crystal	case	functional	remark	result
antipolar o-ZrO2 (011) film (Pbca, freestanding, 8 cation layers thick)	indexed on a 10.1 × 5.3 × 5.1 Å cell, with 6 H2O taken up on each face per 74 Å² cell	r2SCAN+rVV10	the same calculation in HSE06 missed its lab check; sensitive to the arrangement of H; the k-mesh can miss a band edge	ionization energy from the bulk VBM averaged over both surfaces 6.00 eV
freestanding (101)-oriented HfO2 thin film 4 cation layers thick, cut from the ferroelectric orthorhombic Pca2_1 phase	polar axis c, with 1 × (OH⁻ added on the positive face and H⁺ added on the negative face) per 36 Å² cell	r2SCAN+rVV10	not checked against measurements; sensitive to the arrangement of H; the k-mesh can miss a band edge	IP of the P+ surface 6.15 eV; IP (P⁻ surface) 6.27 eV; depth of the conduction band minimum below the vacuum level of the positive polar face 1.67 eV; electron affinity χ of the negatively poled surface 1.80 eV; calculated Eg (counting any surface states) 4.5 eV